Within PBEsol ΔSCF on r2SCAN+rVV10 geometries, a C atom (in a molecule with no bond to the surface; bonded to 3 C) of intact adsorbed benzaldehyde on amorphous SiO2 with 4.1 OH per nm² (coverage 0.69 per nm²) (remark: its lab check passed, but had no case like this; one small patch, and a learned potential made the glass; the surface is metastable, as it has a lower form; at best metastable, as a reacted form is lower) is found to have a core-level C 1s binding energy (from the vacuum level of the adsorbate-free surface, calibrated to one measured line) of 290.79 eV.

A C atom (in C9H9O3Ru; bonded to O and Ru) of the adsorbed product of the step Ru(dmbd)(CO)3 → C9H9O3Ru* + H* (Ru(dmbd)(CO)3 dissociates at a C-H bond of one of the diene's methyls; dmbd = 2,3-dimethylbutadiene) on Ru(0001) with a quarter monolayer of atomic oxygen adsorbed at hcp hollows in a (2×2) arrangement (coverage 0.99 per nm²) was studied in r2SCAN ΔSCF on r2SCAN+rVV10 geometries (remark: its lab check passed, but had no case like this; the product may have lower forms), where its core-level C 1s binding energy (from the Fermi level, calibrated to one measured line) equals 286.75 eV.

A C atom (bonded to 2 H and 2 C; one of 2 alike) of intact adsorbed trimethyl(pyrrolidino)silane on hydroxylated monoclinic HfO2(-111), with 2.3 terminal OH and 2.3 bridging OH per nm² (coverage 0.76 per nm²) was studied in HSE06 ΔSCF on r2SCAN+rVV10 geometries (remark: its lab check passed, but had no case like this), where its core-level C 1s binding energy (from the vacuum level of the adsorbate-free surface, calibrated to one measured line) equals 290.05 eV.

A C atom (bonded to 2 H, O and C) of intact adsorbed EtOH on amorphous Al2O3 with 7.2 OH per nm² (coverage 0.90 per nm²) was studied in HSE06 ΔSCF on r2SCAN+rVV10 geometries (remark: one small patch, and a learned potential made the glass; the surface is metastable, as it has a lower form), where its core-level C 1s binding energy (from the vacuum level of the adsorbate-free surface, calibrated to one measured line) equals 292.74 eV.